Simulation summary

Calculations on a single Al adatom on Co(0001) with RPBE yield a closest Co separation at the diffusion saddle point (lowest-barrier hop) of 2.35 Å, a perpendicular height at the transition state for the most favourable hop, referenced to the clean surface's highest atom of 1.91 Å, a Bader charge at the saddle point of the lowest-barrier hop of 0.82 e and an unsigned Hirshfeld spin moment of the adatom in the transition state for the easiest hop of 0.02 μ_B.